Calculated properties

crystal & space group & case & theory & remark & result \\
\hline
trigonal TiV3C2Ge2 & P3m1 & neutral Ge_{V} center (site 2 of 3), 32-atom cell & r²SCAN+D3(BJ)-ATM & - & density of states within about 0.4 eV of the Fermi energy 0.581 states/eV per atom \\
trigonal ordered Ta0.5Nb1.5IrAl3 & P3m1 & - & DFT (r2SCAN) & - & density of states within about 0.4 eV of the Fermi energy 0.511 states/eV per atom; alloy formation enthalpy from the P63/mmc parent compounds Ta2IrAl3 and Nb2IrAl3 0.933 meV/atom \\
Nb3Pd & Pm-3n & neutral Nb vacancy, 32-atom cell & DFT (r2SCAN) & - & density of states within about 0.4 eV of the Fermi energy 0.971 states/eV per atom \\
Hf2TiSe2Te4 & - & As substituting for Te (next to 3 Hf) in a sheet, 1 in 12 & DFT (PBEsol) & - & density of states within about 0.4 eV of the Fermi energy 0.301 states/eV per atom \\
SrCuGa6 & P4/mmm & neutral O interstitial, 32-atom cell & hybrid DFT (HSE06) & - & density of states within about 0.4 eV of the Fermi energy 0.188 states/eV per atom \\
orthorhombic Fe4Co2PtNi9 & Pmmm & Ga_{Ni} center (site 2 of 5), 11.1% Ga & HSEsol & - & density of states within about 0.4 eV of the Fermi energy 0.229 states/eV per atom; spin polarization around the Fermi energy -12.12 %; total spin moment m_s of the cell 23.04 μB; largest on-site spin moment 3.501 μB \\
trigonal SrMgIrO6 & P312 & neutral Sr_{i} center, 27-atom cell & DFT (r2SCAN) & - & density of states within about 0.4 eV of the Fermi energy 0.634 states/eV per atom \\
tetragonal BaCaCuBiO5 & P4mm & neutral Ca_{Ba} center, 36-atom cell & hybrid DFT (HSE06) & - & density of states within about 0.4 eV of the Fermi energy 0.112 states/eV per atom; total spin moment m_s of the cell 3.126 μB; largest on-site spin moment 0.736 μB \\
tetragonal Ta8Mo & I4/mmm & neutral C_{i} center, 27-atom cell & rev-vdW-DF2 & doubtful & density of states within about 0.4 eV of the Fermi energy 1.040 states/eV per atom \\
HfZrTiNi4AsP3 & Pm & - & BEEF-vdW & doubtful: the average over energy may be far from the value at the Fermi level itself, and can even change the other way & density of states within about 0.4 eV of the Fermi energy 0.385 states/eV per atom \\
rhombohedral TiTaC & R3m & - & DFT (r2SCAN) & - & density of states within about 0.4 eV of the Fermi energy 0.603 states/eV per atom \\
ZrZnGa2 & P4/mmm & neutral Zn vacancy, 32-atom cell & vdW-DF2 & - & density of states within about 0.4 eV of the Fermi energy 0.283 states/eV per atom \\